{"formula": "w-AlN:B with B at 16.7% of cation sites", "case": "(0001) film at -3% biaxial strain, one quasi-random Al40B8N48 cell, uniform polarization reversal through the layered hexagonal structure", "xc": "DFT (LDA)", "remark": "not checked against measurements", "switching barrier [meV per formula unit]": 494.6, "energy of the reversed state relative to the start, with the dopants left in place [meV per formula unit]": 0.9}
{"formula": "Pca2₁ HfO2 with 3.12% C on the cation sites", "case": "stress-free, one quasi-random Hf31CO64 cell, uniform polarization reversal with the polar and spacer layers swapping roles", "xc": "HSE06 on r2SCAN+rVV10 geometries", "remark": "not checked against measurements; may be too low, as this method's own top may lie elsewhere", "switching barrier [meV per formula unit]": 64.2}
{"formula": "w-Al0.67Sc0.33N:Gd with Gd at 8.33% of cation sites", "case": "stress-free, one quasi-random Al28Sc16Gd4N48 cell, lowest unconstrained path found for polarization reversal in 48 formula units", "xc": "DFT-r2SCAN", "remark": "not checked against measurements", "switching barrier [meV per formula unit]": 61.5}
{"formula": "HfO2 (polar orthorhombic, No. 29) doped with La on 6.25% of cation sites and F on 3.12% of anion sites", "case": "stress-free, one quasi-random Hf30La2O62F2 cell, uniform polarization reversal with the polar and spacer layers swapping roles", "xc": "DFT-PBEsol", "remark": "not checked against measurements", "switching barrier [meV per formula unit]": 78.1, "energy of the reversed state relative to the start, with the dopants left in place [meV per formula unit]": 31.8, "spontaneous polarization (half the charge switched along c) [μC/cm²]": 49.3}